DFT results

Compound  Symmetry  Case  Method  Remark  Surface energy σ [J m-2]  measured
cubic GaSb  -  (110) facet, film 11.0 angstroms in thickness  revPBE  doubtful: it includes the strain energy of another functional's geometry  0.38  -
Cu  Fm-3m, cubic  (001) facet, film 19.6 angstroms in thickness  r²SCAN  -  1.76  Cu (Fm-3m): mean surface energy = 1.65 J/m² (solid-vapor)
ordered Hg0.5Zn0.5Te  R3m, rhombohedral  (11-20) facet, film 6.8 angstroms in thickness  PET-MAD-S 1.6 (machine-learned potential)  -  0.26  -
ordered Hf0.5Ti0.5Si  P2_1/m, monoclinic  (010) facet, film 9.2 angstroms in thickness  GGA-PBEsol  -  2.11  -
β-Sn3N4  -  (10-10) facet, film 7.6 angstroms in thickness  PBEsol+D3(BJ)  doubtful: it includes the strain energy of another functional's geometry  1.56  -
ordered Ga0.75Al0.25As  Cm, monoclinic  (010) facet, film 4.1 angstroms in thickness  PBE+D3(BJ)  doubtful: it includes the strain energy of another functional's geometry  0.72  -
KTl2Bi  Fm-3m  (110) surface, 8.6 Å film  PBE+D3  doubtful: it includes the strain energy of another functional's geometry  0.40  -
TiPdSi2  Pmn2_1, orthorhombic  (100) facet, film 5.9 angstroms in thickness  GGA-PBEsol  -  1.40  -
CoNi2Si6  P-3m1, trigonal  (11-20) facet, film 3.8 angstroms in thickness  PET-OMat-S (machine-learned potential)  -  1.37  -
rock salt KI  -  (001) facet, film 14.0 angstroms in thickness  SCAN  doubtful: it includes the strain energy of another functional's geometry  0.11  surface energy = 0.139 J/m² ((001) face, extrapolated to 0 K, cleavage or contact angle)
InAuNiSn  P3m1  (11-20) surface, 8.3 Å film  PET-OMat-S (machine-learned potential)  -  0.78  -
TiHfCN  P4/mmm, tetragonal  (110) facet, film 6.8 angstroms in thickness  GGA-PBE  -  1.34  -
CuPt-ordered Ga0.5Al0.5As  -  (11-20) facet, film 16.0 angstroms in thickness  r²SCAN  doubtful: it includes the strain energy of another functional's geometry  0.80  -
AgCrSeTe  R3m  (11-20) surface, 3.8 Å film  GGA-PBEsol  doubtful: it includes the strain energy of another functional's geometry  0.47  -
WRuO4  Cmmm, orthorhombic  (100) facet, film 10.1 angstroms in thickness  GGA-PBE  doubtful: it includes the strain energy of another functional's geometry  1.55  -
delta′-Ti2N  I41/amd  (110) surface, 7.3 Å film  vdW-DF-cx  doubtful: it includes the strain energy of another functional's geometry  3.10  -